First-principles data

1. OsAl [Pm-3m], free-standing 0.8 nm diameter [110] nanowire, 16 atoms per repeat, as Al8Os8, 300 K, current along the wire: PBEsol on rescaled r2SCAN geometries (remark: not checked against measurements; partly reconstructed from the ideal cut; functionals differ widely on its moments; its moments gain little, and may vanish with more k-points) G_ball 5.28 G₀, area-specific ballistic conductance G_bal/A 0.806 ×10¹⁵ S/m², ballistic conductance per unit area relative to bulk 0.588, (σ/τ)/(σ/τ)_bulk at equal constant τ 0.281
2. dinickel silicide (Ni2Si) [Pnma, No. 62], free-standing [001] NW (diameter 0.76 nm), 30 atoms per unit cell, composition Ni20Si10, T = 300 K, transport along the wire axis: RPBE on rescaled r2SCAN geometries (remark: not checked against measurements) ballistic conductance at -0.2 eV relative to the Fermi level 3.29 G₀, ballistic conductance at -0.1 eV relative to the Fermi level 3.08 G₀, ballistic conductance at +0.1 eV relative to the Fermi level 2.85 G₀, ballistic conductance at +0.2 eV relative to the Fermi level 3.09 G₀